Calculated properties

| formula | space group | functional | result |
|---|---|---|---|
| BaIrBi3 | Pmn2_1 | r2SCAN+rVV10 | ⟨V_Bader⟩(Ba) 27.2 Å3; ⟨V_Bader⟩(Ir) 26.1 Å3; ⟨V_Bader⟩(Bi) 32.2 Å3 |
| CoCrO4 | Cmcm | r2SCAN+U | ⟨V_Bader⟩(Co) 8.9 Å3; ⟨V_Bader⟩(Cr) 7.2 Å3; ⟨V_Bader⟩(O) 13.8 Å3 |
| Sr2La6Cu3IrO16 | C2/m | r2SCAN+U | ⟨V_Bader⟩(Sr) 16.1 Å3; ⟨V_Bader⟩(La) 18.2 Å3; ⟨V_Bader⟩(Cu) 8.4 Å3; ⟨V_Bader⟩(Ir) 11.7 Å3; ⟨V_Bader⟩(O) 12.9 Å3 |
| Y3ScIr4 | P4/mmm | DFT-r2SCAN | ⟨V_Bader⟩(Y) 13.5 Å3; ⟨V_Bader⟩(Sc) 9.8 Å3; ⟨V_Bader⟩(Ir) 25.5 Å3 |
| Sr2PaO4 | Pbam | DFT-r2SCAN | ⟨V_Bader⟩(Sr) 17.3 Å3; ⟨V_Bader⟩(Pa) 17.9 Å3; ⟨V_Bader⟩(O) 15.9 Å3 |
| Zr2NbFe5B2 | P4/mbm | DFT-r2SCAN | ⟨V_Bader⟩(Zr) 12.2 Å3; ⟨V_Bader⟩(Nb) 13.7 Å3; ⟨V_Bader⟩(Fe) 12.5 Å3; ⟨V_Bader⟩(B) 8.8 Å3 |
| La3MgAg | Cmcm | DFT-r2SCAN | ⟨V_Bader⟩(La) 31.8 Å3; ⟨V_Bader⟩(Mg) 26.9 Å3; ⟨V_Bader⟩(Ag) 34.4 Å3 |
| HfNbFe2 | Fm-3m | DFT-r2SCAN | ⟨V_Bader⟩(Hf) 13.5 Å3; ⟨V_Bader⟩(Nb) 15.4 Å3; ⟨V_Bader⟩(Fe) 15.6 Å3 |
| Nd2Fe2Si2C | C2/m | DFT-r2SCAN | ⟨V_Bader⟩(Nd) 19.2 Å3; ⟨V_Bader⟩(Fe) 13.6 Å3; ⟨V_Bader⟩(Si) 20.6 Å3; ⟨V_Bader⟩(C) 13.3 Å3 |
| Pd7Pt3Cu2 | P2/m | DFT-r2SCAN | ⟨V_Bader⟩(Pd) 14.7 Å3; ⟨V_Bader⟩(Pt) 17.0 Å3; ⟨V_Bader⟩(Cu) 11.3 Å3 |
| Ag2MoTe4O12 | C2/c | DFT-r2SCAN | ⟨V_Bader⟩(Ag) 18.4 Å3; ⟨V_Bader⟩(Mo) 9.0 Å3; ⟨V_Bader⟩(Te) 17.4 Å3; ⟨V_Bader⟩(O) 14.0 Å3 |
| Cs3Sn2(SO4)2Cl3 | C2/m | DFT-r2SCAN | ⟨V_Bader⟩(Cs) 37.6 Å3; ⟨V_Bader⟩(Sn) 26.1 Å3; ⟨V_Bader⟩(S) 3.6 Å3; ⟨V_Bader⟩(Cl) 35.0 Å3; ⟨V_Bader⟩(O) 17.1 Å3 |
| Cs2UB2O7 | C2/c | DFT-r2SCAN | ⟨V_Bader⟩(Cs) 35.9 Å3; ⟨V_Bader⟩(U) 14.7 Å3; ⟨V_Bader⟩(B) 1.8 Å3; ⟨V_Bader⟩(O) 17.2 Å3 |
| Sc6RuGa5 | Cmmm | DFT-r2SCAN | ⟨V_Bader⟩(Sc) 11.6 Å3; ⟨V_Bader⟩(Ru) 26.8 Å3; ⟨V_Bader⟩(Ga) 24.2 Å3 |
| Sr2MgNiSn6 | P-3m1 | DFT-r2SCAN | ⟨V_Bader⟩(Sr) 21.0 Å3; ⟨V_Bader⟩(Mg) 7.5 Å3; ⟨V_Bader⟩(Ni) 15.4 Å3; ⟨V_Bader⟩(Sn) 33.9 Å3 |
| La5RhAu2 | Pbam | DFT-r2SCAN | ⟨V_Bader⟩(La) 26.8 Å3; ⟨V_Bader⟩(Rh) 30.8 Å3; ⟨V_Bader⟩(Au) 37.1 Å3 |
| AuSbOSe | P2_1 | DFT-r2SCAN | ⟨V_Bader⟩(Au) 32.1 Å3; ⟨V_Bader⟩(Sb) 23.9 Å3; ⟨V_Bader⟩(O) 15.9 Å3; ⟨V_Bader⟩(Se) 29.2 Å3 |
| Ag3P2O7 | Imma | DFT-r2SCAN | ⟨V_Bader⟩(Ag) 18.9 Å3; ⟨V_Bader⟩(P) 2.9 Å3; ⟨V_Bader⟩(O) 15.4 Å3 |
| ZrAuZn | P-62m | DFT-r2SCAN | ⟨V_Bader⟩(Zr) 14.4 Å3; ⟨V_Bader⟩(Au) 25.0 Å3; ⟨V_Bader⟩(Zn) 15.2 Å3 |
| Ca2ZnCrN4 | Pmn21 | DFT-r2SCAN | ⟨V_Bader⟩(Ca) 12.4 Å3; ⟨V_Bader⟩(Zn) 12.0 Å3; ⟨V_Bader⟩(Cr) 7.7 Å3; ⟨V_Bader⟩(N) 15.3 Å3 |
| Sc3Mg3In2 | Pm | DFT-r2SCAN | ⟨V_Bader⟩(Sc) 15.5 Å3; ⟨V_Bader⟩(Mg) 13.7 Å3; ⟨V_Bader⟩(In) 45.2 Å3 |
| Cs3Rb2NaBr6 | C2/m | r2SCAN+rVV10 | ⟨V_Bader⟩(Cs) 40.3 Å3; ⟨V_Bader⟩(Rb) 29.3 Å3; ⟨V_Bader⟩(Na) 11.0 Å3; ⟨V_Bader⟩(Br) 47.9 Å3 |
| TmAgSn | P-62m | DFT-r2SCAN | ⟨V_Bader⟩(Tm) 17.4 Å3; ⟨V_Bader⟩(Ag) 22.3 Å3; ⟨V_Bader⟩(Sn) 28.7 Å3 |
| NH4WCl6 | C2/c | r2SCAN+U+rVV10 | ⟨V_Bader⟩(N) 15.6 Å3; ⟨V_Bader⟩(H) 2.9 Å3; ⟨V_Bader⟩(W) 11.6 Å3; ⟨V_Bader⟩(Cl) 28.4 Å3 |
| K2Be(C2O4)2 | Pnma | DFT-r2SCAN | ⟨V_Bader⟩(K) 19.4 Å3; ⟨V_Bader⟩(Be) 1.4 Å3; ⟨V_Bader⟩(C) 4.8 Å3; ⟨V_Bader⟩(O) 17.0 Å3 |
| C4H6ClNO6S2 | P2_12_12_1 | r2SCAN+rVV10 | ⟨V_Bader⟩(C) 8.0 Å3; ⟨V_Bader⟩(H) 5.7 Å3; ⟨V_Bader⟩(O) 17.8 Å3; ⟨V_Bader⟩(N) 11.5 Å3; ⟨V_Bader⟩(S) 5.9 Å3; ⟨V_Bader⟩(Cl) 29.8 Å3 |
| C4H8Br4STe | P-1 | r2SCAN+rVV10 | ⟨V_Bader⟩(C) 9.0 Å3; ⟨V_Bader⟩(H) 6.8 Å3; ⟨V_Bader⟩(Te) 20.3 Å3; ⟨V_Bader⟩(S) 23.6 Å3; ⟨V_Bader⟩(Br) 37.7 Å3 |
| Zr2NiGa2 | C2/m | DFT-r2SCAN | ⟨V_Bader⟩(Zr) 15.6 Å3; ⟨V_Bader⟩(Ni) 16.4 Å3; ⟨V_Bader⟩(Ga) 19.2 Å3 |
| Fe3Co | Cmcm | DFT-r2SCAN | ⟨V_Bader⟩(Fe) 11.3 Å3; ⟨V_Bader⟩(Co) 11.9 Å3 |
| Ca5Mg2Ni2 | Cmce | DFT-r2SCAN | ⟨V_Bader⟩(Ca) 17.6 Å3; ⟨V_Bader⟩(Mg) 49.4 Å3; ⟨V_Bader⟩(Ni) 33.6 Å3 |
| CoSb2O4 | P4_2/m | r2SCAN+U | ⟨V_Bader⟩(Co) 9.0 Å3; ⟨V_Bader⟩(Sb) 22.6 Å3; ⟨V_Bader⟩(O) 13.7 Å3 |
| Mn5Fe5Ga2 | C2/m | DFT-r2SCAN | ⟨V_Bader⟩(Mn) 12.3 Å3; ⟨V_Bader⟩(Fe) 13.3 Å3; ⟨V_Bader⟩(Ga) 14.3 Å3 |